{"compound": "Na8AuHg2", "space_group": "C2/m", "system": "gold-197 Mössbauer spectra", "method": "r²SCAN", "quadrupole splitting (Au) [mm/s]": 0.30}
{"compound": "SrAu2SiSe4", "space_group": "I222", "system": "197Au Mössbauer spectrum", "method": "r²SCAN+rVV10", "quadrupole splitting (Au) [mm/s]": -4.18, "field gradient Vzz (Au) [×10²¹ V/m²]": -39.5, "field gradient's asymmetry (Au)": 0.01}
{"compound": "LaIrPd", "space_group": "Imma", "system": "iridium-193 Mössbauer spectra", "method": "r²SCAN", "quadrupole splitting (Ir) [mm/s]": -3.55, "field gradient Vzz (Ir) [×10²¹ V/m²]": -22.9, "field gradient's asymmetry (Ir)": 0.17}
{"compound": "LaYPtAu", "space_group": "Amm2", "system": "gold-197 Mössbauer spectra", "method": "r²SCAN", "quadrupole splitting (Au) [mm/s]": 2.15, "field gradient Vzz (Au) [×10²¹ V/m²]": 20.2, "field gradient's asymmetry (Au)": 0.19}
{"compound": "Ba3ZnIrO6", "space_group": "C2/c", "system": "iridium-193 Mössbauer spectra", "method": "r²SCAN", "quadrupole splitting (Ir) [mm/s]": 4.18, "field gradient Vzz (Ir) [×10²¹ V/m²]": 23.6, "field gradient's asymmetry (Ir)": 0.97}
{"compound": "AuTe2Br", "space_group": "Cm", "system": "gold-197 Mössbauer spectra", "method": "r²SCAN+rVV10", "quadrupole splitting (Au) [mm/s]": 2.89, "field gradient Vzz (Au) [×10²¹ V/m²]": 27.0, "field gradient's asymmetry (Au)": 0.24}
{"compound": "Zr4AuGa3", "space_group": "Pmm2", "system": "gold-197 Mössbauer spectra", "method": "r²SCAN", "quadrupole splitting (Au) [mm/s]": -1.51, "field gradient Vzz (Au) [×10²¹ V/m²]": -14.1, "field gradient's asymmetry (Au)": 0.23}
{"compound": "Nb4AuC2Se", "space_group": "P-6m2", "system": "gold-197 Mössbauer spectra", "method": "r²SCAN", "quadrupole splitting (Au) [mm/s]": -3.70, "field gradient Vzz (Au) [×10²¹ V/m²]": -34.9, "field gradient's asymmetry (Au)": 0.00}